{"compound": "MoP(10-10)/AgYTe2(001) contact", "method": "r2SCAN+rVV10 with HSE06 band edges", "remark": "this method failed a lab check: a barrier's change between two metals on one substrate", "barrier height Φ_Bn [eV]": 0.89, "barrier height Φ_Bp [eV]": 0.55}
{"compound": "InBr(110) on a tetragonal ZrO2(100) substrate", "method": "r2SCAN+rVV10", "work of separation W_sep [J m-2]": 0.87, "minimum distance across the interface d_min [Å]": 2.27, "interfacial dipole [eV]": 0.66}
{"compound": "largely disordered LuNi on amorphous ZrO2 with 2 O/nm² between them", "method": "r2SCAN", "remark": "a learned potential made the glass", "separated-electrode WF [eV]": 3.201, "unrelaxed W_ad [J m-2]": 4.668}
{"compound": "crystalline HfTaN2/a-HfO2 gate stack, with 4.5 interfacial O atoms per nm²", "method": "r2SCAN", "remark": "a learned potential made the glass", "separated-electrode WF [eV]": 5.982}
{"compound": "W(110) on MgWO4(010) (wolframite structure)", "method": "r2SCAN+rVV10", "interfacial spacing d [Å]": 1.65}
{"compound": "Ba(110) on LaAlO3(11−20) (rhombohedral perovskite structure)", "method": "r2SCAN+rVV10", "interfacial spacing d [Å]": 2.16}
{"compound": "Cr(110)/B-type pentoxide-type Nb2O5(111) interface", "method": "r2SCAN+rVV10", "interfacial spacing d [Å]": 1.30}
{"compound": "Ti2Pd on 3C-SiC(110)", "method": "r2SCAN with HSE06 band edges", "remark": "this method failed its lab check", "barrier height Φ_Bn [eV]": 0.16, "barrier height Φ_Bp [eV]": 2.06}